Computed values

crystal	symmetry	functional	remark	density of states within about 0.4 eV of the Fermi energy [states/eV per atom]
AuAg2In	P-3m1, trigonal	PBEsol	doubtful	0.285